Calculated properties

At the GGA-PBEsol level, the (010) surface of CoCu3 (C2/m) (3.7 Å film) shows a WF of 4.6 eV.